Simulation summary

Crystal & Symmetry & Functional & Result \\
\hline
In2Mn2O7 & Fd-3m, no. 227 & r²SCAN+U & largest atomic moment 2.68 μB; magnetisation 0.61 T; lead of parallel spins over the best other order 13 meV per magnetic atom \\
NbZr3C4 & Cmmm, no. 65 & r2SCAN & calculated band gap 0.0 eV \\
In4Se & I4/m & r²SCAN+rVV10 & net magnetic moment 0.0 μB per atom \\
Pb15TiO17 & I4mm & r2SCAN & net magnetic moment 0.0 μB per atom \\